Crystal & Space group & System & Method & Result \\
\hline
Ga7AlN6As2 & P3m1 & Si substituting for Ga (site 4 of 7), 1 in 21 & r²SCAN & lattice constant a 3.356 Å; lattice constant c 22.40 Å; mean distance from the doped site to its nearest neighbour 1.799 Å; change in volume per atom 0.140 % \\
Ni2MnGa(100) & I4/mmm & film thickness 7.5 Å & r²SCAN & work function 4.44 eV \\